When Ge3As4 [I-43d] is calculated with PBEsol (remark: doubtful), the density is 5.556 g/cm³.
When HfSi5N8 [F-43m] is calculated with LDA, the calculated smallest direct gap is 3.344 eV.